DFT results

InGaZnO₄ in a low-density amorphous state at 5.24 g/cm³, In atom (bonded to 5 O; 3.73 Å from the defect) at an O vacancy (charge +2; the missing O was bonded to 1 In, 1 Ga and 1 Zn; nearest metals Ga at 2.1 Å, In at 2.4 Å, Zn at 2.4 Å, Zn at 2.8 Å and In at 3.2 Å)
functional: DFT-r2SCAN
remark: such values missed their lab check, which had only other elements; a learned potential made the glass; the sign means little, as η is near 1
¹¹⁵In nuclear quadrupole coupling constant (C_Q): 254 MHz
ηQ: 1